Calculated properties

At the r2SCAN with half a core hole level, an O atom (neighbours Ga at 1.83 Å (which has 4 O), Ga at 1.89 Å (5 O), Ga at 1.95 Å (5 O)) in amorphous InGaZnO4 of low density (5.24 g/cm³) (defect-free, quenched sample 1, 1 eV broadening, energy scale calibrated to ZnO's measured peak) (remark: such values missed their lab check; a learned potential made the glass) shows an onset of the O K-edge absorption (where the cross-section reaches 0.25 Mb) of 533.12 eV, a centroid of the O K-edge absorption (over 528 to 548 eV) of 539.66 eV, a peak energy of the O K-edge absorption (1st of 4 peaks) of 535.3 eV, a peak energy of the O K-edge absorption (2nd of 4 peaks) of 536.5 eV, a peak energy of the O K-edge absorption (3rd of 4 peaks) of 539.4 eV and a peak energy of the O K-edge absorption (4th of 4 peaks) of 541.5 eV.